* intermetallic Nb$_5$Mo$_4$Co (space group No. 123): DFT-r2SCAN D(E$_F$) 0.66 per eV per atom
* Ca$_5$Ge$_5$Si$_2$ (space group No. 12): DFT-r2SCAN D(E$_F$) 0.39 per eV per atom
* La2NiPt3Al4 (space group P-4m2): DFT-r2SCAN D(E$_F$) 0.74 per eV per atom
* Mn$_3$RhP$_2$ (manganese rhodium phosphide) (space group No. 26): DFT-r2SCAN D(E$_F$) 0.47 per eV per atom
* intermetallic MgNb$_5$Ru$_6$ (space group No. 71): DFT-r2SCAN D(E$_F$) 0.67 per eV per atom
* ScHfCu$_2$Ge$_2$ (scandium hafnium copper germanide) (space group No. 156): DFT-r2SCAN D(E$_F$) 0.38 per eV per atom
* Sr$_5$Ga$_5$Si (strontium gallium silicide) (space group No. 187): DFT-r2SCAN D(E$_F$) 0.34 per eV per atom
* Sc$_2$AlN (scandium aluminum nitride) (space group No. 15): DFT-r2SCAN D(E$_F$) 0.33 per eV per atom
* intermetallic SrLaGa$_4$ (space group No. 71): DFT-r2SCAN D(E$_F$) 0.40 per eV per atom
* Ta$_2$Cr$_3$Ge (tantalum chromium germanide) (space group No. 194): DFT-r2SCAN D(E$_F$) 0.31 per eV per atom
* Ni4Sb3Se5 (space group R3): DFT-r2SCAN D(E$_F$) 0.51 per eV per atom
* intermetallic VCuAl$_2$ (space group No. 123): DFT-r2SCAN D(E$_F$) 0.33 per eV per atom